Computed values

Q: What does DFT-r2SCAN give for TiCuGe (Pnma)?
A: The formation enthalpy is -0.46 eV atom⁻¹.

Q: What does DFT-r2SCAN give for CaY5Al2 (I4/mmm)?
A: The formation enthalpy is -0.15 eV atom⁻¹.

Q: What does r2SCAN+rVV10 give for Cu3Ga3Te4Se2 (C2)?
A: The formation enthalpy is -0.38 eV atom⁻¹.

Q: What does r2SCAN+rVV10 give for zinc oxide (ZnO)?
A: The formation enthalpy is -1.66 eV atom⁻¹.
In the lab, it shows a formation enthalpy of -83.17 kcal/mol (wurtzite).